Calculated properties

According to r2SCAN with semicore states, an O atom (bonded to 2 Ga and 1 Zn at 1.82 to 2.12 Å) in amorphous ternary oxide containing gallium and zinc in a mole ratio of 5 to 1 (pristine structure from quench run 1) (remark: such values missed their lab check; a learned potential made the glass) has a NQCC C_Q for ¹⁷O of 5.29 MHz.
At the B3LYP-D4/C-PCM level, the intermediate in the aqueous cleavage of the Si-O bond of Si(OH)3-OSiH3 (a cluster model of SiO2) by acid hydrolysis with H3O⁺ (no further explicit waters, etchant at 1 mol/L, associative path; at this point: adduct) shows a d(Si–O) for the bond to the leaving group of 1.912 Å.
According to CCSD(T)//ωB97X-D3(BJ), the gas-phase dissociative electron attachment e⁻ + In(dmp) → In + dmp⁻ (dmp: 3-dimethylaminopropyl) (remark: not checked against measurements) has a thermochemical threshold Eth(0 K) of 2.46 eV.
According to RPBE, a 4-atom Ta cluster on bare β-Mo2N(001) (unreacted with the surface) (remark: the same calculation in r2SCAN+rVV10 missed its lab check; rests on an intact structure that is metastable against reacting with the surface) has an energy of the heaped or upright form less the flat-lying form of 1.81 eV.